DFT results

[PBEsol+SOC] LaMnPb (P4/nmm) (remark: not the ground state): density of electronic states g(E) within roughly 0.2 eV on either side of the Fermi level = 0.935 states/eV per atom, highest spin moment of any atom = 3.569 Bohr magnetons, magnitude of the largest atomic orbital magnetic moment = 0.033 Bohr magnetons